Compound  Space group  Theory  Electric field gradient Vzz at Mg [×10²¹ V/m²]  Asymmetry parameter η of the Mg EFG tensor  Magnitude of the Mg quadrupole coupling constant [MHz]  max. NQR freq. (Mg) [MHz]  Electric field gradient Vzz at Sb [×10²¹ V/m²]  Asymmetry parameter η of the Sb EFG tensor
Au5MgSb  No. 123  r2SCAN  -0.11  0.00  0.505  0.152  8.65  0.00